Calculated properties

At the r2SCAN level, tetragonal Th2Zr3Si4 [P41212, tetragonal] shows a density of 7.42 g/cm³, an energy above competing phases of -46 meV/atom, a cohesive energy of 6.20 eV/atom and a states at Fermi level of 0.62 per eV per atom.
At the the study of a defect (r²SCAN, against HSE06's band edges) level, Ni at an interstitial site in gamma-Y2Si2O7 shows a defect's formation energy in mid-gap, under the growth that favours it of 2.77 eV and an interstitial's formation energy in mid-gap, from its element of 2.77 eV.